{"formula": "gallium aluminum oxide Ga2Al3O8", "sg": "C2/m", "case": "oxygen-site phosphorus (site 1 of 3), 1 out of 16", "xc": "LDA", "density of states within about 0.4 eV of the Fermi level [states/eV per atom]": 0.102}